formula & space group & case & experimental value & functional & remark & result \\
\hline
α-cristobalite SiO2 & - & - & SiO2 (phase not stated): band gap = 9.0 eV (indirect) & r²SCAN+rVV10 & - & calculated band gap 6.3 eV \\
Sr4Sb6O19 & #197 & - & - & DFT-r2SCAN & - & volume 14 Å³/atom \\
AlIrOs3Si3 & #166 & - & - & DFT-r2SCAN & - & formation energy -0.5 eV/atom \\
Tb2SeS & #160 & (01-12) facet & - & RPBE & on the Tb side of (01−12), next to Tb & barrier to splitting adsorbed N2 in RPBE 1.72 eV; barrier to splitting gaseous N2 in RPBE 0.50 eV; energy of N2's fragments side by side in RPBE -2.70 eV; transition-state energy for splitting N2 in RPBE 0.50 eV \\
Pt19Ni23 & #65 & - & - & DFT-r2SCAN & - & volume 13 Å³/atom \\
In2Ba3O6 & #167 & - & - & DFT-r2SCAN & - & shear modulus 44 GPa; Young's modulus 115 GPa \\
V2ThLa2N6 & #139 & - & - & DFT-r2SCAN & - & volume 14 Å³/atom \\
Zr3LaN5 & #63 & - & - & DFT-r2SCAN & - & density 6.59 g/cm³; energy above competing phases -22 meV/atom; cohesive energy 6.82 eV/atom \\
Nb4MgC2 & #194 & neutral carbon vacancy & - & DFT-r2SCAN & - & change of the net moment by a vacancy 0.00 μB \\
SnSbTe2I & #150 & - & - & r²SCAN+rVV10 & - & magnetic moment 0.0 μB/atom \\
Sb2Te2S & #166 & - & - & r²SCAN+D4 & - & magnetic moment 0.0 μB/atom \\
Mo5TaHTe8 & #144 & (10-11) facet, slab: large & - & RPBE & - & adsorption energy of OH by RPBE -0.73 eV \\
KLiBa2Th4N3F13 & Cmmm & - & - & r²SCAN+rVV10 & - & magnetic moment 0.0 μB/atom \\
TlCo3S5 & P21/m & - & - & r²SCAN+rVV10 & - & shear modulus 37 GPa; Young's modulus 98 GPa \\
K3DyAs2O8 & #164 & - & - & DFT-HSE06 & - & formation energy -2.1 eV/atom \\
Os2Re3Ta4Lu & #166 & species: O2 & - & DFT-r2SCAN & - & energy given off on taking up O2 11.81 eV per molecule; mass that the first step takes up as O2 0.4 % \\
Cu2Ni3O8Te2 & #166 & - & - & r²SCAN+U & - & volume 15 Å³/atom \\
BiMg2O6As & #62 & - & - & DFT-r2SCAN & - & magnetic moment 0.0 μB/atom \\
NbSi2 & #70 & (0 1 1) facet, slab: large & - & DFT-r2SCAN & - & adsorption energy of F by r2SCAN -1.89 eV \\
Ba2Na2CsH5I2 & #139 & - & - & DFT-r2SCAN & - & formation energy -0.9 eV/atom \\
GaO2H2F & #9 & - & - & DFT-r2SCAN & - & volume 8 Å³/atom \\
Al2C3N6 & #44 & - & - & DFT-r2SCAN & - & formation energy -0.5 eV/atom \\
ZrScTe2 & #164 & - & - & DFT-r2SCAN & - & volume 25 Å³/atom \\
Mn2SiB2 & Cmmm & - & - & DFT-r2SCAN & - & magnetic moment 0.0 μB/atom \\
olivine-type GaYCaO4 & - & - & - & DFT-HSE06 & - & formation energy -3.0 eV/atom \\
VCu2AgO4 & #15 & - & - & DFT-r2SCAN & no self-trapped carrier was found & electron self-trapping energy 0.00 eV \\
BiYTe3 & #148 & - & - & r²SCAN+rVV10 & - & magnetic moment 0.0 μB/atom \\
AgCu4Ba & #65 & (2 0 1) facet & - & DFT-r2SCAN & - & surface energy 0.8 J/m2 \\
BeMoN2 & P63mc & - & - & DFT-r2SCAN & - & formation energy -0.9 eV/atom \\
Cs2NH2 & #5 & - & - & r²SCAN+rVV10 & - & magnetic moment 0.0 μB/atom \\
Ir17Co12Mn3B & #156 & (0001) facet & - & DFT-r2SCAN & - & surface energy 1.8 J/m2 \\
RuAc5S4 & #12 & - & - & DFT-r2SCAN & - & density 7.71 g/cm³; energy above competing phases 23 meV/atom; cohesive energy 5.42 eV/atom; states at Fermi level 0.58 per eV per atom \\